DFT results

compound	space group	system	functional	remark	result
Mg5Cd	Amm2, #38	on the lattice of Mg5In	PBEsol	-	density of states within about 0.2 eV of the Fermi energy 0.376 states/eV per atom
Sc3Rh2Pt	P4/mmm, #123	-	r2SCAN+SOC	doubtful	density of states within about 0.2 eV of the Fermi energy 0.427 states/eV per atom
CClN	R3m, #160	-	LDA	-	K_0 15 GPa
ordered Hg0.2Mg0.4Zn0.4Se0.2Te0.8	Cm, #8	+2% biaxial strain in the (010) plane, other dimensions held	HSE06	-	calculated smallest direct gap 1.001 eV
MnFe5CoNi	Immm, #71	-	PBEsol+DMFT	-	largest lasting magnetic moment of any d shell in the paramagnetic regime 2.194 Bohr magnetons; largest instantaneous d-shell magnetic moment 2.841 Bohr magnetons
WOBr2I2	P1, #1	-	rev-vdW-DF2	-	a 7.000 Å; length of lattice vector b 7.014 Å; cell length c 7.596 Å; mass per unit volume 5.910 g/cm³; average nearest-neighbour interatomic distance 2.363 Å
RbIBr6	R-3m, #166	-	PBEsol	-	average volume per atom 36.6 Å³ per atom
MnPt3O6	Cmmm	-	PBEsol	not the ground state	speed of sound (longitudinal, polycrystalline) 5.301 km s⁻¹; aggregate shear-wave velocity V_S 2.474 km s⁻¹; Θ_D (elastic) 369.9 K
La4Ir3Ge	Pmm2	at 6 GPa	r2SCAN	-	average volume per atom 23.3 Å³ per atom
RbAu2PSe4	I222, #23	+1.5% biaxial strain in the (001) plane	PBEsol	-	orientationally averaged effective hole mass (harmonic average) 0.501 m_0; strain energy per atom 1.860 meV per atom; mean in-plane stress (negative in compression) 0.707 GPa
Gd2S3-type yttrium oxide	-	-2% uniaxial strain along [010]	r2SCAN	-	strain energy per atom 5.290 meV per atom; longitudinal stress in uniaxial tension (+) or compression (−) -6.433 GPa
Sn5PbSe8	C2/m, #12	-	r2SCAN	doubtful: it includes the strain energy of another functional's geometry	formation enthalpy -0.41 eV/atom
ordered Mg0.5Cd0.25Hg0.25Te	I-4, #82	+3% biaxial strain in the (001) plane	WC	-	electron effective mass m* 0.10 m_0
SnC	Imm2	-	vdW-DF2	doubtful: it includes the strain energy of another functional's geometry	formation enthalpy 1.57 eV/atom
BaV3O8	P21/m, #11	-	HSE06	-	maximum spin magnetic moment on a single atom 0.961 Bohr magnetons
Cu4SnO5	I4/m, #87	-	r2SCAN	-	formation enthalpy -0.84 eV/atom
CaRhO6Br	P312, #149	-2.4% biaxial strain in the (0001) plane	CHGNet 0.3.0 (machine-learned potential)	-	strain energy per atom 8.777 meV per atom; mean in-plane stress (negative in compression) -4.887 GPa
Mg2Zn3S5	Imm2	-0.5% uniaxial strain along [010]	HSE06	-	maximum distance from S to its first-shell neighbors 2.442 Å; ⟨ε_⊥⟩ 0.159 %
ordered Cd0.2Hg0.8Se0.3S0.1Te0.6	Pm, #6	-	r2SCAN	-	average volume per atom 32.7 Å³ per atom
tin diselenide	R-3m, #166	-	rev-vdW-DF2	-	K_0 28 GPa
Li2Cu2O3	I41/amd	-	PBEsol	-	average volume per atom 11.6 Å³ per atom
TiNb4N5	C2/m, #12	at 12 GPa	LDA	-	density of states within about 0.2 eV of the Fermi energy 0.411 states/eV per atom
CS14	R-3m, #166	+3% biaxial strain in the (0001) plane, other dimensions held	HSE06+D3	-	calculated smallest direct gap 3.800 eV; orientationally averaged effective hole mass (harmonic average) 3.312 m_0; strain energy per atom 1.368 meV per atom; mean in-plane stress (negative in compression) 0.317 GPa
BaSrTiRuO6	F-43m	+3% uniaxial strain along [111]	PET-OMat-S (machine-learned potential)	-	average volume per atom 12.9 Å³ per atom
Ir4Rh4Zn4MgAl3	P-42m, #111	-	PBEsol	-	average volume per atom 13.4 Å³ per atom
ordered FeTe0.5Se0.5S	Pm, #6	-	PBEsol+DMFT	-	largest lasting magnetic moment of any d shell in the paramagnetic regime 0.189 Bohr magnetons; largest instantaneous d-shell magnetic moment 1.619 Bohr magnetons; quasiparticle mass enhancement factor m*/m_b 1.239
ordered RbSr0.5Ca0.5As0.5P0.5	Pm, #6	-1.5% uniaxial strain along [100]	r2SCAN	-	electron effective mass m* 0.27 m_0
Sc4CSeS2	F222, #22	-	r2SCAN	-	average volume per atom 17.4 Å³ per atom
AgGaSe2O8	C2/m	-	PBEsol	-	calculated band-gap energy 0.76 eV
Ag3Mn3VTe8	R-3m	-	PET-OMat-S (machine-learned potential)	-	Voigt–Reuss–Hill shear modulus 12.80 GPa; VRH Young's modulus 35.12 GPa; elastic stiffness c11 66.66 GPa; elastic stiffness c12 28.93 GPa; elastic stiffness c13 39.45 GPa; elastic stiffness c33 61.69 GPa
ZrTi2Nb6	C2/m, #12	-	PBEsol	-	K_0 150 GPa
Mn8N	Fm-3m	-	HSE06	doubtful	density of states within about 0.2 eV of the Fermi energy 0.218 states/eV per atom; degree of spin polarisation around E_F -71.63 %; maximum spin magnetic moment on a single atom 4.110 Bohr magnetons